Calculated properties

compound; symmetry; case; method; remark; result
NNi6Pd2; Fm-3m; (111) surface plane, 4.2 Å film; HSE06; doubtful; DOS near E_F (about ±0.2 eV) 0.548 states/eV per atom
Ni3Al (trinickel aluminide); Pmmn; (001) surface plane, 8.6 Å film; SCAN+rVV10; -; DOS near E_F (about ±0.2 eV) 1.210 states/eV per atom
Ir2Zr; I41/amd; (001) surface plane, 18.5 Å film; r2SCAN; -; DOS near E_F (about ±0.2 eV) 0.700 states/eV per atom
TiAg2Cu3Al4; Cm; (010) surface, 8.3 Å film; HSE06; -; DOS near E_F (about ±0.2 eV) 0.300 states/eV per atom
HfInNb; I4mm; -; PBEsol; -; "DOS near E_F (about ±0.2 eV) 1.072 states/eV per atom; mean Fermi speed 2.396 10⁵ m/s"
Ti3W2Zn; P4/mmm; (110) surface, 9.0 Å film; PBEsol; -; DOS near E_F (about ±0.2 eV) 1.306 states/eV per atom
B20 NiSi; P213; -; HSE06; -; DOS near E_F (about ±0.2 eV) 0.227 states/eV per atom
B2FeMn2; P4/mbm; (101) surface plane, 9.0 Å film; PBEsol; -; "DOS near E_F (about ±0.2 eV) 0.817 states/eV per atom; spin polarization near E_F 16.83 %; largest local spin magnetic moment μ_spin 2.925 μB"